Computed values

amorphous SiO2 surface with an OH density of 4.1 nm⁻², reaction OH* + ethanedithiol → C2H5S2* + H2O (ethanedithiol = 1,2-ethanedithiol), 1.45 nm² cell; optB88-vdW//r2SCAN+rVV10 (remark: r2SCAN+rVV10 missed its lab check on barriers; one patch of a glass that a learned potential made; the slab has a lower form); ETS − EIS, with the adsorbed state as initial state (IS): 1.73 eV; energy of the transition state with respect to the separated reactants: 0.65 eV
Si(001)-2×1, otherwise covered with H, at −1.5% in-plane strain, reaction Cl* + H* → HCl(g) (recombinative desorption) at the two atoms of one dimer (Si-Cl and Si-H), 2.29 nm² cell; rev-vdW-DF2//r2SCAN+rVV10 (remark: r2SCAN+rVV10 missed its lab check on barriers; the saddle may be that of another motion); activation barrier: 2.56 eV; energy barrier of the reverse surface reaction, from adsorbed products: 0.02 eV; maximum uphill energy along the full pathway through desorption, from any state to any later one: 2.81 eV